ScGa(BO3)2 (R-3)
functional: hybrid DFT (HSE06)
magnetic moment per atom: 0.00 μB/atom